DFT results

PdPtCuIn (space group Pmmm) | DFT-r2SCAN | Pd 4d partial density of states at the Fermi level per eV per Pd atom: 0.13 | Pt 5d partial density of states at the Fermi level per eV per Pt atom: 0.14 | Cu 3d partial density of states at the Fermi level per eV per Cu atom: 0.091 | In 5s partial density of states at the Fermi level per eV per In atom: 0.088 | In 5p partial density of states at the Fermi level per eV per In atom: 0.23
Li2AlBS4 (space group I-4) | DFT-r2SCAN | E_f: -1.2 eV/atom
Mn6NiRh (space group P4/mmm) | DFT-r2SCAN | average Bader charge of Mn: 0.32 e | average Bader charge of Ni: -0.74 e | average Bader charge of Rh: -1.19 e
Zr3VPt12 (space group P4/mmm) | DFT-r2SCAN | average Bader volume of Zr: 11.4 Å^3 | average Bader volume of V: 9.6 Å^3 | average Bader volume of Pt: 17.6 Å^3